Experiment gives Al0.5Ga0.5As (alloy, F-43m) a thermal conductivity of 11 W/(m K) (alloy). With Boltzmann equation in r²SCAN, we obtain for CuAu-I AlGaAs₂ (temperature: 300) an average lattice thermal conductivity at 300 K (r2SCAN) of 43.0 W/m-K, a lowest directional κ_L at 300 K (r2SCAN, phonon BTE) of 38.72 W/m-K, a lattice thermal conductivity anisotropy ratio κ_max/κ_min at 300 K (BTE, r2SCAN) of 1.17, an average phonon linewidth-to-frequency ratio at 300 K from the Boltzmann transport equation with r2SCAN of 0.33 % and a wave-like tunneling fraction of the lattice thermal conductivity at 300 K from the Boltzmann transport equation with r2SCAN of 0.07 %.
With Boltzmann equation in r²SCAN, we obtain for TiAlScBeO₆ (P2₁2₁2₁) (temperature: 300) an average lattice thermal conductivity at 300 K (r2SCAN) of 9.1 W/m-K, a lowest directional κ_L at 300 K (r2SCAN, phonon BTE) of 8.33 W/m-K, a lattice thermal conductivity anisotropy ratio κ_max/κ_min at 300 K (BTE, r2SCAN) of 1.15, an average phonon linewidth-to-frequency ratio at 300 K from the Boltzmann transport equation with r2SCAN of 1.37 % and a wave-like tunneling fraction of the lattice thermal conductivity at 300 K from the Boltzmann transport equation with r2SCAN of 8.89 %.